Calculated properties

transition-state theory on ωB97M-V//r2SCAN+rVV10 predicts that bis(cyclopentadienyl)ruthenium adsorbed on a full inhibitor layer of acetic acid (bound by AcOH + OH* → C2H3O2* + H2O; 3.4 per nm²), less one molecule per cell, on amorphous SiO$_2$ with 4.1×10¹⁴ OH/cm² (10 Pa gas pressure, 1.45 nm² cell) (remark: not checked against measurements; one patch of a glass that a learned potential made; the slab has a lower form; with estimated vibrations) has a log₁₀ of the equilibrium fractional surface coverage of the undissociated molecule at 250 °C, reactions excluded of -6.5.

r2SCAN-D4//ωB97X-D3(BJ) predicts that the gas-phase dissociation SiOF2 → SiF2 + O (remark: not checked against measurements) has a bond dissociation energy D_0 of 5.42 eV.

r2SCAN+rVV10 gives Ba-doped Pbcn HfO$_2$ (3.12 cat.% Ba) with compensating O vacancies on 1.56% of O sites (ε$_{xx}$ = ε$_{yy}$ = -1% referred to the polar phase's (001) plane, this phase's own lowest-energy orientation, one SQS realization, Hf$_{31}$BaO$_{63}$) (remark: not checked against measurements) an energy relative to the polar orthorhombic Pca2_1 film of 64.7 meV per formula unit.

r2SCAN-D4//PBE0-D3(BJ) gives the gas-phase reaction GeMe2F2 → GeMeF2 + Me a ΔH$_{diss}$(298 K) of the bond of 317.1 kJ mol⁻¹.

r2SCAN gives polar orthorhombic (Pca21) HfO2 with Ce on 6.25% of the cation sites, with the dopants filling adjacent cation planes in turn, normal to the polar phase's c axis (stress-free, Hf30Ce2O64 cell, uniform polarization reversal through the tetragonal structure) (remark: the same calculation in r2SCAN+rVV10 missed its lab check; real films switch at far lower fields) an E$_c$,int from the path's maximum slope, forward direction of 16.1 MV/cm and a homogeneous-switching coercive field from the path's steepest slope, backward of 16.4 MV/cm.

DD-RSH-CAM predicts that B on Al's site in YAl3N4 in Cm (an ordered alloy, on the 2a site with 4 N neighbours at a mean 1.92 Å) (remark: the carriers may be the host's own; a charge may not be stable) has a trap level E$_t$ − E$_v$ (+3/+4) of 0.61 eV and a trap depth E$_c$ − E$_t$ (+3/+4) of 3.66 eV.

HSE06 predicts that a ruthenium atom occupying a carbon lattice site in 3C-carborundum has a no-phonon line energy for electron trapping by the defect in charge state +1 of 1.35 eV, a lattice relaxation energy for electron capture by the +1 charge state of 0.88 eV, an average vibrational quantum for electron capture by a centre of charge +1 of 45 meV and a classical ΔE$_b$ for nonradiative electron capture at charge +1 of 0.06 eV.

r2SCAN-D4//ωB97X-D3(BJ) predicts that the gas-phase ion-pair formation e⁻ + MoCp(CO)(NO) → MoCp(CO)⁺ + NO⁻ + e⁻ (remark: not checked against measurements) has a thermochemical threshold at 0 K of 9.88 eV.

PBE0-D3(BJ) predicts that the gas-phase reaction SnCl(NMe2)3 → Sn(NMe2)3 + Cl has a ΔH$_{diss}$(298 K) of the bond of 361.6 kJ mol⁻¹ and a ΔS(298 K, 1 bar) for the reaction of 136 J/(mol K).

r2SCAN gives a manganese atom occupying a zinc lattice site in ZnO (zinc monoxide) (ground-state configuration in each charge state) (remark: not checked against measurements) a relaxation volume for q = +1, E$_F$ at the VBM of 2.3 Å3, a defect relaxation volume in charge state +1 at E$_F$ = E$_{CBM}$ of 4.0 Å3, a dE_f/dε_∥ ((001) biaxial strain, tension positive, charge state +1, E$_F$ = E$_{VBM}$) of -40 meV/%, a strain sensitivity of the defect formation energy under [100] uniaxial tensile stress, signed minimum over orientations (q = +1, Fermi level at VBM) of -41 meV/% and an upper limit over orientations of the formation energy vs. tensile strain slope, uniaxial stress along [100], charge +1, Fermi energy at the valence band edge of 5 meV/%.

transition-state theory on rev-vdW-DF2//r2SCAN+rVV10 gives tetrakis(tert-butoxo)hafnium adsorbed on a full inhibitor layer of butylphosphonic acid (bound by BuPO3H2 → PC4H10O3* + ½ H2; 5.4 per nm²) on clean W(110) surface (10 Pa gas pressure, 1.48 nm² cell) (remark: not checked against measurements; with estimated vibrations) a log₁₀ of the equilibrium fractional surface coverage of the undissociated molecule at 250 °C, reactions excluded of -10.8.

B2GP-PLYP-D3(BJ)//ωB97X-D3(BJ) predicts that electron-attachment-induced O$_2$CH loss from gas-phase SiCl$_3$(O$_2$CH) giving SiCl$_3$⁻ (remark: not checked against measurements) has a thermochemical threshold at 0 K of 2.30 eV.

r2SCAN on r2SCAN+rVV10 geometries gives reacted F2 (split into 2 × F (on Co)) on clean Co(0001) surface (1.19 nm⁻² coverage) (remark: other products may be lower) a work function Φ of the adsorbate/substrate system of 5.28 eV.

PBEsol on r2SCAN+rVV10 geometries predicts that TiO$_2$ (anatase, 8 f.u.) with Ti partially replaced by 1 In and 1 Sb (most stable of the configurations tested, unstressed, P1 space group, axes in the ideal anatase setting with a ≤ b) (remark: not checked against measurements) has a site-averaged aa component of the Sb Born effective charge tensor of 5.63 e, an average Born effective charge of Sb along the b axis of 5.95 e, a mean Z*$_{cc}$(Sb) of 5.30 e, a site-averaged aa component of the O Born effective charge tensor of -2.87 e, an average Born effective charge of O along the b axis of -2.85 e and a mean Z*$_{cc}$(O) of -2.56 e.

rev-vdW-DF2 gives an ordered monolayer of the thiol C12H10S (R-SH → RS* + ½ H2, R = biphenyl-4-yl) on bare Mo(110) surface (packing density 4.77 molecules/nm², 2 per supercell) (remark: this kind of calculation missed its lab check; such tilts were far too large) an average tail tilt angle from the surface normal of 14.5 deg.

r2SCAN+rVV10 gives C2/m β-Ga$_2$O$_3$ as a free-standing (001) film of 6 cation layers (12.2 × 3.0 × 5.8 Å cell setting, bare surfaces, lateral lattice parameters relaxed, areas from the unrelaxed slab) (remark: the same calculation in HSE06 missed its lab check; the k-mesh can miss a band edge) an average bulk-referenced IP of the two surfaces of 9.72 eV.

transition-state theory on r2SCAN+rVV10 predicts that the reaction Si-CH3 + HF → Si-F + CH4 of one molecule with one Si-CH3 bond in OSG (SiCOH) with one methyl group per Si atom (modeled as Si$_{22}$C$_{22}$O$_{33}$H$_{66}$) (attack at the Si of one SiO3C1 unit, 1.84 Å bond taken as typical, leaving C attached to 3 H and 1 Si at 110°, 111° and 112° to this bond) (remark: not checked against measurements; the glass is a bond-switching model; no tunnelling or back reaction) has a log10 prefactor (s⁻¹, incl. ZPE term, 25 °C) of 13.7, a common logarithm of the rate constant in s⁻¹ at T = 400 °C, given a molecule neighboring the bond of -1.5, a common logarithm of the rate per bond in s⁻¹ at sorption equilibrium with 1 bar of gas at 400 °C of -4.7, a log10 prefactor (s⁻¹, incl. ZPE term, 400 °C) of 12.8, a common logarithm of the rate constant in s⁻¹ at T = 900 °C, given a molecule neighboring the bond of 4.3 and a common logarithm of the rate per bond in s⁻¹ at sorption equilibrium with 1 bar of gas at 900 °C of -0.3.

harmonic transition-state theory on rev-vdW-DF2 gives decomposition of adsorbed Al(CH$_2$CHCH$_2$)(C$_2$H$_5$)$_2$ to adsorbed Al(CH$_2$CHCH$_2$)(C$_2$H$_5$) and adsorbed C$_2$H$_5$ on Al/Ni-terminated NiAl(110) (remark: this method missed its lab check on barriers) a log10 of the forward rate constant in s⁻¹ at 200 °C of 8.1, a log10 of the forward rate constant in s⁻¹ at 300 °C of 8.8, a log10 of the forward rate constant in s⁻¹ at 400 °C of 9.3, a log10(k$_{rev}$/s⁻¹) at 300 °C, per site at unit coverages of 8.8 and a reactive sticking coefficient at 300 °C (log10) of 0.0.

HSE06 gives a nitrogen interstitial in zinc-blende aluminum monophosphide (remark: a lower state may be missing; this method missed its lab check on levels) an emission linewidth at 300 K for hole capture by the -1 charge state of 0.48 eV.

HSE06 gives interstitial hydrogen in amorphous indium gallium zinc oxide (In:Ga:Zn = 1:2:1) (site average) (remark: a learned potential made the glass; not checked against measurements; the RPA puts such levels lower in energy; some of its traps are shallow in r2SCAN, and may ionise in a larger cell) a trap depth E$_c$ − E$_t$ (-1/+1) of -0.51 eV and an energy of the conduction band minimum relative to the (+1/-1) transition level, after any downhill hop at each charge of -0.52 eV.

PBEsol gives interstitial sulfur (S$_{\mathrm{i}}$) diffusion in polar orthorhombic hafnium(IV) oxide in #29 (path: the lowest for long-range travel along one line, charge +2) (remark: not checked against measurements) a diffusion barrier of 0.95 eV.

binary-encounter-Bethe (BEB) theory on Hartree-Fock orbitals with an ωB97M-V threshold predicts that gaseous MeNH2 (name: methylamine) (remark: not checked against measurements) has a ⟨σ$_{ion}$ v⟩ for Maxwellian electrons at kT_e = 2 eV of 1.4e-16 m³/s, a ⟨σ$_{ion}$ v⟩ for Maxwellian electrons at kT_e = 3 eV of 1e-15 m³/s, a ⟨σ$_{ion}$ v⟩ for Maxwellian electrons at kT_e = 5 eV of 6.8e-15 m³/s and a ⟨σ$_{ion}$ v⟩ for Maxwellian electrons at kT_e = 10 eV of 3.7e-14 m³/s.

HISS predicts that oxygen vacancy with 2 incorporated fluorine atoms near the interface of amorphous SiO$_2$ on amorphous InGaZnO$_4$ (at a depth of 0.3 Å in amorphous SiO$_2$ from interface 1) (remark: one site in one model; not checked against measurements) has a binding energy of 2 F relative to free atoms (positive = bound), in charge state +1 before and after of 8.23 eV, a binding energy of 2 F relative to free atoms (positive = bound), in charge state 0 before and after of 10.04 eV and a binding energy of 2 F relative to free atoms (positive = bound), with the Fermi level at the conduction band minimum of amorphous InGaZnO$_4$ of 10.04 eV.

HSE06 on r2SCAN+rVV10 geometries predicts that a free-standing (001) film of 6 cation layers cut from polar orthorhombic (Pca21) ZrO2 (polar axis c, with 1 HF taken up on each face per 27 Å² cell, faces named by its polarization as cut) (remark: not checked against measurements; the film left that phase as it relaxed, and what it became depends on the search) has a surface excess energy per unit area relative to the parent crystal and gaseous HF at 0 K, averaged over both sides of -0.025 J/m² and a relative energy ΔE taking the bulk m-phase (P21/c) and isolated HF at 0 K as zero of 55.8 meV per cation.

r2SCAN+rVV10 gives a free-standing (111) slab of polar orthorhombic (Pca21) Hf$_{0.5}$Zr$_{0.5}$O$_2$ with 5 cation layers (c as the polar axis, Hf layers alternating with Zr layers, each surface carrying 1 adsorbed HF per 45 Å²) (remark: not checked against measurements) a mean QTAIM charge of the cations in cation plane 1 from the surface at the positive end of the polarization of 2.66 e, a mean QTAIM charge of the cations in cation plane 2 from the surface at the positive end of the polarization of 2.67 e, a mean QTAIM charge of the cations in cation plane 3 from the surface at the positive end of the polarization of 2.67 e, a mean QTAIM charge of the cations in cation plane 4 from the surface at the positive end of the polarization of 2.67 e and a mean QTAIM charge of the cations in cation plane 5 from the surface at the positive end of the polarization of 2.67 e.

r2SCAN gives a freestanding 0.99-nm-diameter nanowire oriented along the [10-10] direction of TaN (tantalum(III) nitride) in #187 (longitudinal transport at 300 K, one 36-atom Ta$_{18}$N$_{18}$ unit per period, from projections onto atom-centered spheres) (remark: magnetic here, unlike the bulk, perhaps spuriously) a ballistic conductance fraction at undercoordinated sites of 69.0 %.

PBE0-D3(BJ)//ωB97X-D3(BJ) predicts that gaseous TaH2F (name: fluorodihydridotantalum) (remark: not checked against measurements; a ground state's spin is unsure) has an adiabatic electron affinity E$_{ea}$ of 0.71 eV and a VDE (anion) of 1.08 eV.

PBEsol (partly with r2SCAN force constants) + T-matrix and Boltzmann transport predicts that Zn on B's site in cubic BAs in F-43m (charge -1, no free-carrier scattering) (remark: the same calculation in r2SCAN missed its lab check on dopants that give free carriers) has a lattice thermal conductivity at 300 K for a defect concentration of 1 × 10¹⁷ cm⁻³ of 1230 W/(m K), a κ$_{lat}$(300 K) at a defect concentration of 1×10¹⁸ cm⁻³ of 1070 W/(m K), a κ$_{ph}$ (T = 300 K, n$_{def}$ = 1 × 10¹⁹ cm⁻³) of 532 W/(m K), a κ$_{ph}$ (T = 300 K, N$_{def}$ = 1 × 10²⁰ cm⁻³) of 158 W/(m K) and a κ$_L$ at 300 K with 1 × 10²¹ defects/cm³ of 55.4 W/(m K).

transition-state theory on PBE0-D3(BJ) with Lindemann falloff predicts that the gas-phase reaction Si(CH3)3(OC(CH3)(CHC(CH3)(O))) → Si(CH3)3(OH) + CH3C(O)CHCCH2 (remark: the same calculation in ωB97M-V missed its lab check on main-group rates) has a log10 of the first-order rate constant in s⁻¹ at 300 °C under 100 Pa of N$_2$ of -14.5.

HSE06 predicts that the aluminum vacancy adjacent to a germanium atom occupying an aluminum lattice site in α-aluminum(III) oxide (charge -1, spin 1/2, about C1 symmetry, nucleus: Ge with 6 O at 1.84 to 1.95 Å, part of the defect, 5.46 Å from the atom with the most spin) (remark: the isotropic part lacks core polarization) has a ⁷³Ge A-tensor principal component with the smallest absolute value of 0.10 MHz, a ⁷³Ge principal hyperfine coupling constant of intermediate magnitude of 0.15 MHz and a largest-magnitude principal value of the ⁷³Ge hyperfine tensor of 0.15 MHz.

rev-vdW-DF2 gives the reaction AlH2(N(CH3)2)* → AlH2* + N(CH3)2* on Al-terminated θ-CuAl2(001) (remark: this method missed its lab check) a transition-state energy relative to the adsorbed reactant of 0.97 eV and a TS energy vs. gas-phase reactant of -1.31 eV.

r2SCAN+rVV10 predicts that a ruthenium atom occupying a molybdenum lattice site in 2H-moly disulfide has a ruthenium Bader net charge at a total defect charge of +2 of 0.64 e, a ruthenium Bader net charge at a total defect charge of +1 of 0.64 e, a ruthenium Bader net charge at a total defect charge of 0 of 0.60 e and a ruthenium Bader net charge at a total defect charge of -1 of 0.62 e.